First-principles data

When Sr₃Al₂P₄ (C2/c, No. 15) (at a temperature of 600 K) is calculated with r2SCAN, the lattice thermal conductivity κL in the a direction is 1.4 W m⁻¹ K⁻¹, the lattice thermal conductivity along the b axis is 1.4 W m⁻¹ K⁻¹ and the c-axis lattice thermal conductivity is 1.2 W m⁻¹ K⁻¹.
When Ca₂CuRh₃O₈ (Cm, No. 8) (at a temperature of 600 K) is calculated with r2SCAN, the lattice thermal conductivity κL in the a direction is 4.8 W m⁻¹ K⁻¹, the lattice thermal conductivity along the b axis is 5.7 W m⁻¹ K⁻¹ and the c-axis lattice thermal conductivity is 4.2 W m⁻¹ K⁻¹.
When CaPt3O6 (Cmmm) (at 300 K) is calculated with r2SCAN, the lattice contribution to the thermal conductivity is 44 W m⁻¹ K⁻¹, the isotopically pure κph is 44 W m⁻¹ K⁻¹, the κ_lat (grain size 100 nm) is 18 W m⁻¹ K⁻¹, the lattice contribution to the thermal diffusivity is 17 mm²/s, the volumetric heat capacity at constant volume is 2.57 MJ/(m³ K) and the anharmonic phonon linewidth as a percentage of phonon frequency (weighted by heat capacity) is 0.57.
When TiNb₃O₆ (R-3, No. 148) (at a temperature of 300 K) is calculated with r2SCAN+U, the lattice contribution to the thermal conductivity is 12 W m⁻¹ K⁻¹, the isotopically pure κph is 12 W m⁻¹ K⁻¹, the κ_lat (grain size 100 nm) is 5.9 W m⁻¹ K⁻¹, the lattice contribution to the thermal diffusivity is 5.1 mm²/s, the volumetric heat capacity at constant volume is 2.41 MJ/(m³ K) and the anharmonic phonon linewidth as a percentage of phonon frequency (weighted by heat capacity) is 1.1.
When Sr₂InOsO₆ (P2₁/c, No. 14) (at a temperature of 600 K) is calculated with r2SCAN, the lattice thermal conductivity κL in the a direction is 2.3 W m⁻¹ K⁻¹, the lattice thermal conductivity along the b axis is 2.2 W m⁻¹ K⁻¹ and the c-axis lattice thermal conductivity is 2.3 W m⁻¹ K⁻¹.
When LuY₇O₁₂ (I2₁2₁2₁, No. 24) (at a temperature of 600 K) is calculated with r2SCAN, the lattice thermal conductivity κL in the a direction is 5.1 W m⁻¹ K⁻¹, the lattice thermal conductivity along the b axis is 5.1 W m⁻¹ K⁻¹ and the c-axis lattice thermal conductivity is 5.0 W m⁻¹ K⁻¹.
When CdAlBiTe (R3m, No. 160) (at a temperature of 600 K) is calculated with r2SCAN+rVV10, the lattice contribution to the thermal conductivity is 2.5 W m⁻¹ K⁻¹, the isotopically pure κph is 2.5 W m⁻¹ K⁻¹, the κ_lat (grain size 100 nm) is 1.6 W m⁻¹ K⁻¹, the lattice contribution to the thermal diffusivity is 2.0 mm²/s, the volumetric heat capacity at constant volume is 1.24 MJ/(m³ K) and the anharmonic phonon linewidth as a percentage of phonon frequency (weighted by heat capacity) is 3.1.
We ran r2SCAN+U on CuNi2TeO6 (P1) (at 600 K) and found that its lattice thermal conductivity κL in the a direction is 4.4 W m⁻¹ K⁻¹, its lattice thermal conductivity along the b axis is 4.0 W m⁻¹ K⁻¹ and its c-axis lattice thermal conductivity is 4.2 W m⁻¹ K⁻¹.